Formula & Case & Functional & Remark & Result \\
\hline
monoclinic (P21/c) HfO2 with Ga on 12.5% of the cation sites and Nb on 12.5% of the cation sites & stress-free, one quasi-random Hf24Ga4Nb4O64 cell & HSE & - & average low-frequency dielectric constant at constant strain 19.4; smallest eigenvalue of the static ε$_{r}$ tensor at zero strain change 16.2; intermediate principal component of the static permittivity tensor (clamped) 20.0; largest eigenvalue of the static dielectric tensor at fixed strain 21.9 \\
(In, F) co-doped anatase TiO$_{2}$ (1 In_Ti + 1 F_O in 8 f.u.) & lowest arrangement found, stress-free, space group Cmm2, the ideal anatase cell's axes a ≤ b, single domain at 0 K and fixed strain & r2SCAN+rVV10 with PBEsol's Born charges and ε∞ & this method missed its lab check & average static permittivity ⟨ε$_{s}$⟩ 46.9; static dielectric tensor component ε$_{aa}$ 42.1; ε$_{b}$(0) 75.0; static relative permittivity along the c axis 23.6 \\
Zn-doped, O-deficient tetragonal ZrO$_{2}$ (P42/nmc) with Zn on 3.12% of cation sites and compensating vacancies on 1.56% of O sites & film constrained in plane to the (111) net of the polar phase, biaxially strained by -2%, own lowest-energy orientation, alloy modeled by one Zr$_{31}$ZnO$_{63}$ SQS & DFT-LDA & the same calculation in r2SCAN+rVV10 missed its lab check & average low-frequency dielectric constant at constant strain 38.1; static κ normal to the film at fixed strain, fourfold axis about 55° off the film normal 47.5; smallest eigenvalue of the static ε$_{r}$ tensor at zero strain change 21.1; intermediate principal component of the static permittivity tensor (clamped) 35.7; largest eigenvalue of the static dielectric tensor at fixed strain 57.3 \\
polar orthorhombic (Pca21) ZrO$_{2}$ with Ge on 6.25% of the cation sites & (111) film, -2% epitaxial strain, one Zr$_{30}$Ge$_{2}$O$_{64}$ SQS supercell & r2SCAN+rVV10 & not checked against measurements & average low-frequency dielectric constant at constant strain 27.8; through-thickness static dielectric constant at fixed strain 30.6; tr(ε$_{∞}$)/3 4.99; static dielectric constant along the long a axis at fixed strain 19.8; low-frequency dielectric constant along [010], clamped cell 27.4; static relative permittivity ε$_{r}$ along the polar c-axis at constant strain 36.3 \\
O-deficient, Lu-doped monoclinic ZrO$_{2}$ (P21/c), 18.8% of cation sites holding Lu and 4.69% of O sites empty for charge neutrality & zero pressure, one Zr$_{26}$Lu$_{6}$O$_{61}$ SQS & GGA-PBEsol & the monoclinic phase is strongly distorted & average low-frequency dielectric constant at constant strain 20.2; smallest eigenvalue of the static ε$_{r}$ tensor at zero strain change 18.0; intermediate principal component of the static permittivity tensor (clamped) 20.8; largest eigenvalue of the static dielectric tensor at fixed strain 21.8 \\
noncentrosymmetric orthorhombic Pca2₁ polymorph of Hf$_{0.5}$Zr$_{0.5}$O$_{2}$ & (011) film, -2% epitaxial strain, one Hf$_{16}$Zr$_{16}$O$_{64}$ SQS supercell & DFT-LDA & not checked against measurements & average low-frequency dielectric constant at constant strain 22.0; through-thickness static dielectric constant at fixed strain 23.6; tr(ε$_{∞}$)/3 5.34; static dielectric constant along the long a axis at fixed strain 18.9; low-frequency dielectric constant along [010], clamped cell 24.3; static relative permittivity ε$_{r}$ along the polar c-axis at constant strain 22.7 \\
O-deficient, Y-doped monoclinic HfO$_{2}$ (P21/c), 6.25% of cation sites holding Y and 1.56% of O sites empty for charge neutrality & film constrained in plane to the (001) net of the polar phase, biaxially strained by -1%, own lowest-energy orientation, alloy modeled by one Hf$_{30}$Y$_{2}$O$_{63}$ SQS & r2SCAN+rVV10 & not checked against measurements & average low-frequency dielectric constant at constant strain 16.7; ε$_{⊥}$ at constant strain (long axis ∥ film normal, twofold axis in the film plane) 14.5; tr(ε$_{∞}$)/3 4.55; smallest eigenvalue of the static ε$_{r}$ tensor at zero strain change 14.1; intermediate principal component of the static permittivity tensor (clamped) 17.7; largest eigenvalue of the static dielectric tensor at fixed strain 18.3 \\
Gd-doped, O-deficient tetragonal HfO$_{2}$ (P42/nmc) with Gd on 12.5% of cation sites and compensating vacancies on 3.12% of O sites & film constrained in plane to the (001) net of the polar phase, biaxially strained by -2%, own lowest-energy orientation, alloy modeled by one Hf$_{28}$Gd$_{4}$O$_{62}$ SQS & GGA-PBEsol & the same calculation in r2SCAN+rVV10 missed its lab check; the tetragonal cell is distorted, and is tetragonal only on average & average low-frequency dielectric constant at constant strain 29.8; static relative permittivity perpendicular to the film (constant strain, fourfold axis normal to the film) 28.5; smallest eigenvalue of the static ε$_{r}$ tensor at zero strain change 28.0; intermediate principal component of the static permittivity tensor (clamped) 30.1; largest eigenvalue of the static dielectric tensor at fixed strain 31.2 \\
rutile cell of 8 TiO$_{2}$ formula units with 2 Ti replaced with Al and 1 O atom removed & lowest in energy of the configurations sampled, (110) film fully strained on RuO$_{2}$, Cm structure, undistorted rutile axes a ≤ b, monodomain at 0 K with strain held fixed & DFT-LDA & the same calculation in r2SCAN+rVV10 missed its lab check; the cell is polar, so this may be a frozen ferroelectric's response; undoped rutile TiO2 comes out much too soft & average static permittivity ⟨ε$_{s}$⟩ 46.5; through-thickness static relative permittivity 33.0; static dielectric tensor component ε$_{aa}$ 33.1; ε$_{b}$(0) 33.1; static relative permittivity along the c axis 73.5 \\
Ge-doped monoclinic ZrO$_{2}$ (P21/c, 12.5% of cation sites) with the dopants successively filling adjacent cation planes perpendicular to the a axis of the polar phase & no external stress, supercell composition Zr$_{28}$Ge$_{4}$O$_{64}$ & r2SCAN+rVV10 & - & average low-frequency dielectric constant at constant strain 20.0; smallest eigenvalue of the static ε$_{r}$ tensor at zero strain change 16.5; intermediate principal component of the static permittivity tensor (clamped) 20.7; largest eigenvalue of the static dielectric tensor at fixed strain 22.6 \\
HfO$_{2}$, tetragonal, S.G. P42/nmc, 37.5% of cation sites occupied by Ce & zero pressure, one Hf$_{20}$Ce$_{12}$O$_{64}$ SQS & HSE & the same calculation in r2SCAN+rVV10 missed its lab check; the tetragonal cell is distorted, and is tetragonal only on average & average low-frequency dielectric constant at constant strain 30.7; smallest eigenvalue of the static ε$_{r}$ tensor at zero strain change 24.4; intermediate principal component of the static permittivity tensor (clamped) 32.5; largest eigenvalue of the static dielectric tensor at fixed strain 35.3 \\
monoclinic (P21/c) Hf0.5Zr0.5O2 with Ga on 12.5% of the cation sites and compensating vacancies on 3.12% of the O sites & clamped to the polar phase's (001) plane at -2% biaxial strain, in its own lowest orientation, one quasi-random Hf14Zr14Ga4O62 cell & r2SCAN+rVV10 & not checked against measurements & average low-frequency dielectric constant at constant strain 17.3; ε$_{⊥}$ at constant strain (long axis ∥ film normal, twofold axis in the film plane) 15.5; tr(ε$_{∞}$)/3 4.63; smallest eigenvalue of the static ε$_{r}$ tensor at zero strain change 15.2; intermediate principal component of the static permittivity tensor (clamped) 18.0; largest eigenvalue of the static dielectric tensor at fixed strain 18.9 \\
anatase phase of TiO$_{2}$ & epitaxial (112) film at +1% misfit strain, C2/c symmetry, undistorted anatase axes with a ≤ b, single-domain state at 0 K, strain held fixed & DFT-LDA & the same calculation in r2SCAN+rVV10 missed its lab check & average static permittivity ⟨ε$_{s}$⟩ 46.2; through-thickness static relative permittivity 45.0; static dielectric tensor component ε$_{aa}$ 55.3; ε$_{b}$(0) 55.3; static relative permittivity along the c axis 28.2 \\
monoclinic (P21/c) Hf0.5Zr0.5O2 with Y on 6.25% of the cation sites and compensating vacancies on 1.56% of the O sites & clamped to the polar phase's (001) plane at -1% biaxial strain, in its own lowest orientation, one quasi-random Hf15Zr15Y2O63 cell & GGA-PBEsol & not checked against measurements & average low-frequency dielectric constant at constant strain 18.4; ε$_{⊥}$ at constant strain (long axis ∥ film normal, twofold axis in the film plane) 16.0; tr(ε$_{∞}$)/3 5.06; smallest eigenvalue of the static ε$_{r}$ tensor at zero strain change 15.7; intermediate principal component of the static permittivity tensor (clamped) 19.5; largest eigenvalue of the static dielectric tensor at fixed strain 20.2 \\
Y-doped, O-deficient tetragonal Hf$_{0.5}$Zr$_{0.5}$O$_{2}$ (P42/nmc) with Y on 12.5% of cation sites and compensating vacancies on 3.12% of O sites & film constrained in plane to the (111) net of the polar phase, biaxially strained by +2%, own lowest-energy orientation, alloy modeled by one Hf$_{14}$Zr$_{14}$Y$_{4}$O$_{62}$ SQS & r2SCAN+rVV10 & this method missed its lab check; the tetragonal cell is distorted, and is tetragonal only on average & average low-frequency dielectric constant at constant strain 29.2; static κ normal to the film at fixed strain, fourfold axis about 55° off the film normal 23.4; smallest eigenvalue of the static ε$_{r}$ tensor at zero strain change 21.8; intermediate principal component of the static permittivity tensor (clamped) 27.6; largest eigenvalue of the static dielectric tensor at fixed strain 38.1 \\
perovskite SrTiO3 with 3 Ba for Sr in 4 formula units & lowest arrangement found, (110) film clamped to the lattice of SrRuO3, space group Pmm2, pseudocubic axes a ≤ b, single domain at 0 K and fixed strain & r2SCAN+rVV10 with PBEsol's Born charges and ε∞ & this method missed its lab check; for one orientation of the dopants; the cell is polar, so this may be a frozen ferroelectric's response; omits the quantum motion that keeps real SrTiO3 non-polar & average static permittivity ⟨ε$_{s}$⟩ 116; through-thickness static relative permittivity 46.4; static dielectric tensor component ε$_{aa}$ 55.1; ε$_{b}$(0) 55.1; static relative permittivity along the c axis 238 \\
O-deficient, La-doped monoclinic HfO$_{2}$ (P21/c), 6.25% of cation sites holding La and 1.56% of O sites empty for charge neutrality & film constrained in plane to the (111) net of the polar phase, biaxially strained by -3%, own lowest-energy orientation, alloy modeled by one Hf$_{30}$La$_{2}$O$_{63}$ SQS & GGA-PBEsol & not checked against measurements & average low-frequency dielectric constant at constant strain 20.0; ε$_{zz}$(0) at fixed strain, z along the film normal, long axis ≈55° and twofold axis ≈55° from z, z within its acute angle 21.7; tr(ε$_{∞}$)/3 4.97; smallest eigenvalue of the static ε$_{r}$ tensor at zero strain change 15.0; intermediate principal component of the static permittivity tensor (clamped) 20.4; largest eigenvalue of the static dielectric tensor at fixed strain 24.6 \\
monoclinic (P21/c) HfO2 with La on 18.8% of the cation sites and compensating vacancies on 4.69% of the O sites & stress-free, one quasi-random Hf26La6O61 cell & DFT-LDA & - & average low-frequency dielectric constant at constant strain 19.0; smallest eigenvalue of the static ε$_{r}$ tensor at zero strain change 16.8; intermediate principal component of the static permittivity tensor (clamped) 19.1; largest eigenvalue of the static dielectric tensor at fixed strain 20.9 \\
polar orthorhombic (Pca21) ZrO2 with Ga on 6.25% of the cation sites and compensating vacancies on 1.56% of the O sites & (001) film at -3% biaxial strain, one quasi-random Zr30Ga2O63 cell & r2SCAN+rVV10 & not checked against measurements & average low-frequency dielectric constant at constant strain 25.8; through-thickness static dielectric constant at fixed strain 33.6; tr(ε$_{∞}$)/3 5.01; static dielectric constant along the long a axis at fixed strain 19.9; low-frequency dielectric constant along [010], clamped cell 23.9; static relative permittivity ε$_{r}$ along the polar c-axis at constant strain 33.6 \\
anatase TiO$_{2}$:Hf (1 Hf_Ti per 8 f.u.) & epitaxial (001) film at -2% misfit strain, P$\bar{4}$ symmetry, undistorted anatase axes with a ≤ b, single-domain state at 0 K, strain held fixed & DFT-LDA & the same calculation in r2SCAN+rVV10 missed its lab check & average static permittivity ⟨ε$_{s}$⟩ 33.0; through-thickness static relative permittivity 24.1; static dielectric tensor component ε$_{aa}$ 37.5; ε$_{b}$(0) 37.5; static relative permittivity along the c axis 24.1 \\
perovskite SrTiO$_{3}$:Hf (1 Hf_Ti per 4 f.u.) & P1 film in (110) orientation, epitaxial strain η = -2%, pseudocubic axes chosen so that a ≤ b, one domain, lattice vectors held fixed, T = 0 K & DFT-LDA & the same calculation in r2SCAN+rVV10 missed its lab check; for one orientation of the dopants; the cell is polar, so this may be a frozen ferroelectric's response; omits the quantum motion that keeps real SrTiO3 non-polar & average static permittivity ⟨ε$_{s}$⟩ 151; through-thickness static relative permittivity 110; static dielectric tensor component ε$_{aa}$ 132; ε$_{b}$(0) 152; static relative permittivity along the c axis 168 \\
m-HfO$_{2}$ (space group P21/c) with uncompensated oxygen vacancies at 3.12% of oxygen sites & in-plane lattice fixed to that of the (111)-oriented polar phase under +2% biaxial strain, own lowest-energy orientation, Hf$_{32}$O$_{62}$ supercell & r2SCAN+rVV10 & not checked against measurements & average low-frequency dielectric constant at constant strain 18.7; static κ normal to the film at fixed strain, with the long axis about 55° and the 2-fold axis about 55° off the film normal and the normal in the obtuse angle 19.4; tr(ε$_{∞}$)/3 5.16; smallest eigenvalue of the static ε$_{r}$ tensor at zero strain change 15.7; intermediate principal component of the static permittivity tensor (clamped) 20.0; largest eigenvalue of the static dielectric tensor at fixed strain 20.3 \\
monoclinic P21/c HfO$_{2}$ co-doped with Ca (3.12%) and Nb (6.25%) on the cation sublattice & zero pressure, one Hf$_{29}$Nb$_{2}$CaO$_{64}$ SQS & r2SCAN+rVV10 & - & average low-frequency dielectric constant at constant strain 18.2; smallest eigenvalue of the static ε$_{r}$ tensor at zero strain change 14.7; intermediate principal component of the static permittivity tensor (clamped) 19.2; largest eigenvalue of the static dielectric tensor at fixed strain 20.9 \\
Sb-doped, O-deficient tetragonal HfO$_{2}$ (P42/nmc) with Sb on 18.8% of cation sites and compensating vacancies on 4.69% of O sites & zero pressure, one Hf$_{26}$Sb$_{6}$O$_{61}$ SQS & r²SCAN & the same calculation in r2SCAN+rVV10 missed its lab check; the tetragonal cell is distorted, and is tetragonal only on average & average low-frequency dielectric constant at constant strain 29.0; smallest eigenvalue of the static ε$_{r}$ tensor at zero strain change 23.0; intermediate principal component of the static permittivity tensor (clamped) 30.8; largest eigenvalue of the static dielectric tensor at fixed strain 33.3 \\
perovskite SrTiO$_{3}$ with 2 substitutional Ta_Ti and 1 V_Sr in 8 formula units & minimum-energy configuration among those sampled, fully optimized, P2 symmetry, a ≤ b ≤ c in pseudocubic notation, monodomain, clamped-cell response at 0 K & r2SCAN+rVV10 with PBEsol's Born charges and ε∞ & this method missed its lab check; the cell is polar, so this may be a frozen ferroelectric's response; omits the quantum motion that keeps real SrTiO3 non-polar & average static permittivity ⟨ε$_{s}$⟩ 207; static dielectric tensor component ε$_{aa}$ 271; ε$_{b}$(0) 290; static relative permittivity along the c axis 58.2 \\
vacancy-compensated Ga-doped Pca2₁ Hf$_{0.5}$Zr$_{0.5}$O$_{2}$, Ga on 6.25% of cation sites and vacancies on 1.56% of O sites & zero pressure, one Hf$_{15}$Zr$_{15}$Ga$_{2}$O$_{63}$ SQS & HSE & - & average low-frequency dielectric constant at constant strain 24.3; static dielectric constant along the long a axis at fixed strain 19.8; low-frequency dielectric constant along [010], clamped cell 25.3; static relative permittivity ε$_{r}$ along the polar c-axis at constant strain 27.8 \\
vacancy-compensated Sr-doped Pca2₁ HfO$_{2}$, Sr on 6.25% of cation sites and vacancies on 3.12% of O sites & (001) film, -2% epitaxial strain, one Hf$_{30}$Sr$_{2}$O$_{62}$ SQS supercell & DFT-LDA & not checked against measurements & average low-frequency dielectric constant at constant strain 20.2; through-thickness static dielectric constant at fixed strain 21.9; tr(ε$_{∞}$)/3 5.07; static dielectric constant along the long a axis at fixed strain 18.2; low-frequency dielectric constant along [010], clamped cell 20.5; static relative permittivity ε$_{r}$ along the polar c-axis at constant strain 21.9 \\
rutile TiO$_{2}$ with 1 Ti replaced by Si in a supercell of 8 formula units & coherent (001) film at -2% biaxial strain, one C2/m domain, ideal rutile axes chosen so that a ≤ b, 0 K, strain held constant & r2SCAN+rVV10 with PBEsol's Born charges and ε∞ & this method missed its lab check; undoped rutile TiO2 comes out much too soft & average static permittivity ⟨ε$_{s}$⟩ 90.2; through-thickness static relative permittivity 104; static dielectric tensor component ε$_{aa}$ 83.3; ε$_{b}$(0) 83.3; static relative permittivity along the c axis 104 \\
t-phase ZrO$_{2}$ (P42/nmc) with 6.25 cation % Sr filled layer by layer into adjacent cation planes stacked along [010] of the polar phase and compensating vacancies at 3.12% of the O positions & no external stress, supercell composition Zr$_{30}$Sr$_{2}$O$_{62}$ & r2SCAN+rVV10 & this method missed its lab check & average low-frequency dielectric constant at constant strain 33.9; smallest eigenvalue of the static ε$_{r}$ tensor at zero strain change 30.3; intermediate principal component of the static permittivity tensor (clamped) 34.0; largest eigenvalue of the static dielectric tensor at fixed strain 37.5 \\
HfO$_{2}$:(In,Ta) in the polar Pca2₁ phase, on 6.25% and 6.25% of cation sites respectively & zero pressure, one Hf$_{28}$In$_{2}$Ta$_{2}$O$_{64}$ SQS & GGA-PBEsol & - & average low-frequency dielectric constant at constant strain 22.7; static dielectric constant along the long a axis at fixed strain 20.3; low-frequency dielectric constant along [010], clamped cell 25.2; static relative permittivity ε$_{r}$ along the polar c-axis at constant strain 22.7 \\
polar orthorhombic (Pca21) Hf0.5Zr0.5O2 with Gd on 12.5% of the cation sites and compensating vacancies on 3.12% of the O sites & (001) film at -2% biaxial strain, one quasi-random Hf14Zr14Gd4O62 cell & GGA-PBEsol & not checked against measurements & average low-frequency dielectric constant at constant strain 24.3; through-thickness static dielectric constant at fixed strain 27.9; tr(ε$_{∞}$)/3 5.19; static dielectric constant along the long a axis at fixed strain 20.9; low-frequency dielectric constant along [010], clamped cell 24.1; static relative permittivity ε$_{r}$ along the polar c-axis at constant strain 27.9 \\
vacancy-compensated Al-doped Pca2₁ Hf$_{0.5}$Zr$_{0.5}$O$_{2}$, Al on 18.8% of cation sites and vacancies on 4.69% of O sites & zero pressure, one Hf$_{13}$Zr$_{13}$Al$_{6}$O$_{61}$ SQS & GGA-PBEsol & - & average low-frequency dielectric constant at constant strain 22.4; static dielectric constant along the long a axis at fixed strain 21.1; low-frequency dielectric constant along [010], clamped cell 23.0; static relative permittivity ε$_{r}$ along the polar c-axis at constant strain 23.1 \\